First-principles data

formula, symmetry, case, method, remark, result
β-Si3N4(0001) surface with 6.0 OH/nm² and 6.0 NH/nm², -, "reaction O-H* + AlMe3 → O-AlMe2* + CH4 (first ligand exchange), 1.50 nm² cell", transition-state theory on HSE06-D3(BJ)//r²SCAN+rVV10 with a CCSD(T) cluster correction, r2SCAN+rVV10 missed its lab check on barriers, decadic logarithm of the unimolecular rate constant (s⁻¹) for reaction of the adsorbed complex at 400 °C 7.4
bare ZrN(100) surface, -, "ordered monolayer of the thiol C10H5F17S (R-SH → RS* + ½ H2, R = 1H,1H,2H,2H-perfluorodecyl), 3.18 molecules per nm², 2 per cell", rev-vdW-DF2, not checked against measurements, "SAM formation energy per molecule vs the unfunctionalized surface and gas-phase precursor (negative if exothermic) -2.45 eV; ΔE_rxn per unit area (vs uncoated surface + gas, negative if exothermic) -7.8 eV/nm²; work function of the bare surface 2.74 eV"
clean InAs(111)B(2×2) slab, -, "reaction Si2H6(g) → SiH3* + SiH3* (dissociative adsorption) at two atoms of one trimer (bare As and bare As), 1.92 nm² cell", rev-vdW-DF2//r²SCAN+rVV10, not checked against measurements, "pre-reaction adsorption energy, negative when bound -0.36 eV; ΔE_rxn from the separated reactants to the product -0.44 eV"
amorphous oxide of Ga and Zn in the atomic ratio 1:1, -, "O atom (bonded to 1 Ga and 2 Zn at 1.80 to 1.96 Å) (the higher in coupling of 2 such), defect-free, quenched sample 7", r²SCAN with semicore states, such values missed their lab check; a learned potential made the glass, electric quadrupole coupling constant C_Q of the O-17 nucleus 5.68 MHz
gaseous Si(vinyl)F2, -, name: difluoro(vinyl)silicon, binary-encounter-Bethe (BEB) theory on G0W0 levels//ωB97X-D3(BJ), this method missed its lab check, maximum total ionisation cross section by electron impact 9.76 Å²
magnesium zinc selenide (MgZnSe2), P-4m2, "palladium substitutional on zinc (PdZn), an ordered alloy", r²SCAN+rVV10 with HSE06 band edges, such peaks were too low in GaN, luminescence peak if a centre of charge -1 captures a hole radiatively 1.38 eV
H-decorated V_O near the interface between the (100) face of orthorhombic Hf0.5Zr0.5O2 and amorphous SiO2, -, 1.8 Å into the orthorhombic Hf0.5Zr0.5O2 from interface 1, HISS, one site in one model; the passivant doesn't stay bonded at the defect; a nearby site is lower; a lower state of another sort isn't counted; includes a wider rearrangement of the stack; its depth differs with its charge; the same calculation in HSE06 missed its lab check, ε(+3/+1) − E_VBM (orthorhombic Hf0.5Zr0.5O2) 4.10 eV
T-phase (P42/nmc) HfO2 (101) film with 6 layers of metal ions and vacuum on both sides, -, "indexed on a 3.6 × 3.6 × 5.2 Å cell, with 2 H2O taken up on each face, doped with 1 Ti for Hf per 45 Å² cell, dopants in the outermost cation layer at the face with the lower vacuum level before doping", PBEsol on r²SCAN+rVV10 geometries, the same calculation in r2SCAN+rVV10 missed its lab check; includes the doped film's leaving its phase, segregation energy ΔE_seg with respect to the slab's middle layers (negative values favour segregation) -0.432 eV per Ti
amorphous oxide of Ga and Zn in the atomic ratio 5:1, -, "Zn atom (bonded to 4 O; 3.55 Å from the defect) at an O vacancy with one H 3.9 Å away (charge +1; as H on metal; the missing O was bonded to 3 Ga; the metals nearest to the vacant site are Ga at 1.8 Å, Ga at 2.1 Å, Ga at 2.4 Å, Ga at 2.9 Å and Ga at 3.2 Å)", DFT (r2SCAN), such values missed their lab check; a learned potential made the glass, C_Q (e²qQ/h) of ⁶⁷Zn -27.7 MHz; quadrupolar asymmetry parameter ηQ 0.82
amorphous Al2O3/amorphous InGaZnO4 heterostructure, -, Al atom (bonded to 4 O at 1.76 to 1.83 Å; 2.7 Å from the defect's centre; 1.7 Å into the amorphous Al2O3 from the interface) at an O vacancy with added N (charge +4; spin moment 1 μB; 0.4 Å into the amorphous Al2O3 from the interface) in a stack, PBEsol ΔSCF on HSE06 geometries, atoms' shifts narrowly missed their lab check; one small model of the interface; includes a wider rearrangement of the stack; an unsure alignment; atoms move off their sites; the passivant doesn't stay bonded at the defect; the frozen core made Al's shifts 12% off in test molecules, initial-state term of ΔEB(Al 2p) relative to the same atom in the defect-free model 1.88 eV; final-state contribution to the Al 2p core-level shift relative to the same atom without the defect -0.10 eV
gas-phase oxidative addition of SiHCl3 to PtCl2(CO)2 to form PtH(SiCl3)Cl2(CO)2, -, -, transition-state theory with Eckart tunneling on ωB97M-V//ωB97X-D3(BJ), this method missed its lab check on rates; may be far slower at low pressure, decadic logarithm of the fraction of reactive collisions in the infinite-pressure limit at 100 °C -19.3; decadic logarithm of the fraction of reactive collisions in the infinite-pressure limit at 200 °C -16.4; decadic logarithm of the fraction of reactive collisions in the infinite-pressure limit at 300 °C -14.5; decadic logarithm of the fraction of reactive collisions in the infinite-pressure limit at 400 °C -13.1
vacancy on a W site near the interface of amorphous HfO2 on monolayer WSe2, -, "3.2 Å into the monolayer WSe2 from interface 2, at a site bonded to 6 Se", TASK, one site in one model; the carrier is trapped on other atoms nearby; not converged with the cell's size; a broken-symmetry spin state; the same calculation in HSE06 missed its lab check, thermodynamic charge transition level ε(-2/-3) relative to the valence band maximum of monolayer WSe2 1.12 eV
diamond cubic silicon, -, "complex of a substitutional tellurium dopant and a substitutional tellurium dopant (TeSi–TeSi), in its lowest form at each charge", DD-r²SCAN, -, "lowest principal value of the force dipole tensor at defect charge q = +1, Fermi level at the top of the valence band (positive when it dilates the crystal) 13.9 eV; intermediate principal value of the force dipole tensor (elastic dipole, positive for dilation of the crystal) in the +1 charge state, EF at the valence band top 13.9 eV; maximum eigenvalue of the elastic dipole tensor Pij for q = +1 and EF = E_VBM (positive = expansive) 18.4 eV"
(101)-oriented alpha-cristobalite SiO2 with 4.9 Q3 Si-OH surface sites per nm², -, "band of the O-H stretch of OH bonded to Hf (the highest in wavenumber of 3 such; one mode per cell) at the reacting site after the step O-HfCl(OH)2* + H2O → O-Hf(OH)3* + HCl (earlier: HfCl4 binds at O-H and loses Cl as HCl, then H2O replaces the grafted group's Cl with OH, releasing HCl (twice)), 1.6 nm² cell", DFT (PBEsol), such values missed their lab check in r2SCAN+rVV10; the product may have lower forms, harmonic frequency 3828 cm-1
amorphous InGaZnO_x (In/Ga/Zn molar ratio 10/1/1), -, "O atom (bonded to 3 In; 3.10 Å from the defect) at an O vacancy holding one H (charge -1; as H on metal; the missing O was bonded to 4 In; nearest metals In at 2.0 Å, In at 2.5 Å, In at 2.5 Å, Ga at 2.7 Å and In at 3.2 Å)", LAK on r²SCAN geometries, "such values missed their lab check; a learned potential made the glass; it may ionize in a larger cell; metals trap two of the electrons, and in HSE06 such forms are almost never as stable as charge +1; includes a lasting rearrangement of the glass", electric quadrupole coupling constant C_Q of the O-17 nucleus 3.32 MHz
CH3CH2I* → CH3CHI* + H* on Rh(111) precovered with 3.0 PF3/nm², -, 1.01 nm² cell, RPBE//rev-vdW-DF2, "the barrier may be too high, as the path starts above the reactants' lowest state; any barrier to entering the layer is left out; only an estimate, as no saddle converged; a reactant or product has no intact minimum; further bonds break past the saddle", transition-state energy referenced to the vapour-phase reactant 1.18 eV
Ga at the Σ19 (116)[1-10] STGB in bcc Mo, -, one solute atom per 0.61 nm², RPBE, only its sign in r2SCAN was checked against measurements, "Rice-Wang change in work of separation per solute atom, solute at its most stable site on either fracture surface (negative if embrittling) -0.84 eV"
amorphous In-Ga-Zn oxide (In:Ga:Zn = 3:2:1), -, "O atom (neighbours Ga at 1.86 Å (which has 5 O), Zn at 1.88 Å (3 O), In at 2.05 Å (5 O); 3.65 Å from the defect) at an O vacancy holding one H (charge +1; as H on metal; the missing O was bonded to 1 Ga and 3 Zn; nearest metals Ga at 1.8 Å, Zn at 2.1 Å, Zn at 2.4 Å, Zn at 2.5 Å and In at 3.2 Å)", LAK ΔSCF on r²SCAN geometries, "not checked against measurements; a learned potential made the glass; without the cell's charged background, about 0.2 eV higher per unit of positive charge", XPS chemical shift ΔEb of the O 1s level relative to its mean in the defect-free film 0.49 eV
C, Fd-3m, "Si on C's site at the 30° Shockley partial, Burgers vector 1/6⟨112⟩, line along ⟨110⟩, glide plane (111), core structure: glide set, with its core atoms paired along the line, one defect per 10.1 Å of line", DFT (r2SCAN), this method missed its lab check in Si, "defect–dislocation binding energy at EF = EV + 0.07 eV, positive for attraction 1.75 eV; defect–dislocation binding energy at EF = EV + 4.16 eV, positive for attraction 3.44 eV"
LaF3(0001), -, "ligand transfer F* + GaCl3 → Cl* + GaFCl2, which hands Cl to a top La atom (originally bonded to 9 F), 1.33 nm² cell", ωB97M-V//r²SCAN+rVV10, r2SCAN+rVV10 missed its lab check on barriers; a higher saddle may lie on the way; a lower path may exist; a more strongly bound state lies off this path, largest cumulative energy rise from any state to a later one on the reaction and desorption pathway 1.90 eV
bare Ru(0001), -, "one impact of a neutral 75 eV Ar atom, incident along the normal, aimed at a point 0.1 Å from the middle of the widest gap between the top atoms, on a line that passes 1.46 Å from Ru at the top and 1.58 Å from Ru at the top, slab at 0 K", r²SCAN+rVV10 on r²SCAN geometries, "not checked against measurements; a longer run might end differently; not converged with the k-mesh; one trajectory, not a mean", "ΔE from the pre-impact slab and free projectile to the relaxed slab and everything that left it, at rest 3.71 eV"
zircon-type hafnium orthosilicate, -, "complex of a missing oxygen atom and a fluorine substitutional on oxygen (VO–FO), charge -2, spin 1/2, about Cs symmetry, nucleus: F with 2 Hf at 2.06 to 2.23 Å, part of the defect, 4.36 Å from the atom with the most spin", r²SCAN on HSE06 geometries, in a test radical the isotropic part was over 25% off the all-electron value, ¹⁹F isotropic hyperfine interaction A_iso -35.6 MHz; ¹⁹F axial hyperfine parameter (A∥ − a_iso)/2 -3.01 MHz
the product complex of the gas-phase protolysis Ru(CH3)Cp(CO)2 + CH3OH → Ru(CH3O)(CH3)(CO)2 + CpH, -, singlet, ωB97X-D3(BJ), -, d(H–C) for the bond formed by the reaction 1.10 Å; hydrogen-carbon bond order from Mayer analysis for the bond that the reaction forms 0.92
an N vacancy with added 2 F near the interface of Al2O3 on Al0.25Ga0.75N(0001), -, "1.5 Å into the Al0.25Ga0.75N from interface 1, the Ga face, (0001), of Al0.25Ga0.75N against Al2O3", DFT (r2SCAN), one site in one model; shallow levels aren't counted; includes a wider rearrangement of the stack, thermodynamically stable charge state for EF at the Al0.25Ga0.75N valence band maximum 1 e; most stable defect charge when the Fermi energy is at the bottom of the Al0.25Ga0.75N conduction band -1 e
In-doped Σ9 (114)[1-10] symmetric tilt grain boundary of fcc Cu, -, "substituting for Cu 1.0 Å from the boundary plane, one solute atom per 1.08 nm²", DFT (r2SCAN), this method missed its lab check, "solute binding energy relative to a substitutional site in bulk Cu, negative if bound -0.11 eV"
amorphous In-Ga-Zn oxide (In:Ga:Zn = 5:1:6), -, "O atom (bonded to 3 In and 1 Zn; 3.11 Å from the defect) at interstitial H (charge -1; as H on metal; nearest metals Zn at 1.7 Å, In at 1.9 Å, Zn at 2.2 Å, Zn at 3.3 Å and In at 3.5 Å)", DFT (r2SCAN), "not checked against measurements; a learned potential made the glass; usually not the lowest form at this charge; without the cell's charged background, about 0.2 eV higher per unit of positive charge; with the core hole its sign may differ", initial-state ΔBE(O 1s) vs. the O mean in the defect-free film 0.15 eV; initial-state chemical shift of the O 1s XPS binding energy from the same atom's defect-free value -0.10 eV
"the aqueous conversion of [WCl2(OH)3(H2O)]⁻ (octahedral, triplet) to [WOCl2(OH)(H2O)]⁻ (trigonal bipyramidal, singlet)", -, balanced by liquid water, ωB97M-V/SMD//B3LYP-D4 with no outer waters, not checked against measurements, standard free energy change ΔG° at 25 °C 45.6 kJ mol⁻¹
the reaction Si2H6* → SiH3SiH2* + H* on Si-terminated TaSi2(10-12) precovered with 9.2 Cl per nm², -, 1.53 nm² cell, harmonic transition-state theory on r²SCAN+rVV10//rev-vdW-DF2, "the same calculation in rev-vdW-DF2 missed its lab check on clean surfaces' barriers; the surface itself rearranges; the layer rearranges into a lower form than its reference; it may split as it lands; the layer has a lower arrangement that the search missed; counts from the reactant's rearranged layer; the top may be too high, as its layer is in a higher form than the reactant's; may include a further rebuilding of the surface; the layer is metastable; no saddle was found on the path", log₁₀ of the forward rate constant kf (s⁻¹) at 200 °C -6.3; log₁₀ of the forward rate constant kf (s⁻¹) at 300 °C -3.4; log₁₀ of the forward rate constant kf (s⁻¹) at 400 °C -1.3
"dissociation of adsorbed SiH2Cl2 into adsorbed SiHCl2 and H on the F-covered, Si-terminated Mo3Si(110) surface (14.8 F nm⁻²)", -, 1.35 nm² cell, optB88-vdW//rev-vdW-DF2, "the same calculation in rev-vdW-DF2 missed its lab check on clean surfaces' barriers; the surface itself rearranges; the layer rearranges into a higher form than its reference, and a lower one may exist; the layer rearranges into a lower form than its reference; the layer has a lower arrangement that the search missed; counts from the reactant's rearranged layer; may include a further rebuilding of the surface", "Ea,rev (from separately adsorbed products) 1.64 eV"
indium gallium zinc oxide, R3m, "arsenic substitutional on indium (AsIn), ordered model, charge +2, no free-carrier scattering, 1e20 defects/cm³, 300 K, relaxation-time approximation", HSE06 (partly with r²SCAN force constants) + T-matrix and Boltzmann transport, "the same calculation in r2SCAN missed its lab check on dopants that give free carriers; the defect's scattering is probably a little low; the real, disordered material conducts heat much less well", phonon MFP at 50% thermal conductivity accumulation 190 nm
Ce_Sr-doped cubic SrTiO3 (Pm-3m) at 6.25% Sr-site occupancy (1.0×10^21 cm^-3), -, "periodic array of neutral dopants, at the undoped r2SCAN lattice, no spin-orbit coupling", DFT (r2SCAN), not checked against measurements; forms that distort the whole host were lower; one dopant per cell can't show mixed charge states, free electrons per dopant 1
"initially bare CoSi2(111), ending in a Si-Co-Si trilayer, after adsorbing 0.9 N per nm²", -, 1.10 nm² cell, r²SCAN+rVV10, "a rebuilt layer, which a real surface needn't reach; from a provisional projection; r2SCAN+rVV10's magnetism here may be an artefact", "⟨ICOHP⟩ of intact Co–Si back bonds, before modification, surface Co sites taking up 1 added N -1.95 eV; final-state average ICOHP of the unbroken back bonds to Si of surface Co atoms having 1 added N neighbours -2.26 eV"